With BLYP, we obtain for Pd substituting for In in rock-salt InP in Fm-3m (1 in 16) (remark: doubtful: it includes the strain energy of another functional's geometry) a substitution energy of -0.43 eV. With r²SCAN, we obtain for Y₅SnSi₂ in I4/mcm a lattice constant a of 7.857 Å and a lattice constant c of 13.52 Å. With GGA-PBEsol, we obtain for a neutral Al-on-C antisite in Ti8AlC4 in C2/m (26-atom cell) (remark: doubtful: it relaxed to a cell whose proportions differ from the given one's by over 8%) a density of states within about 0.4 eV of the Fermi level of 0.710 states/eV per atom. With optB88-vdW, we obtain for a sheet of MoVS₄ in C2/m (1 layer) (remark: doubtful: it includes the strain energy of another functional's geometry) a formation energy of -1.01 eV/atom.